Crystal & Symmetry & System & Functional & Average DOS within approximately ±0.4 eV of the Fermi level [states/eV per atom] \\
\hline
Hf$_4$ScN$_5$ & #12 & phosphorus substituting for nitrogen (site 1 of 3), 1 in every 15 substituted & HSE06 & 0.232 \\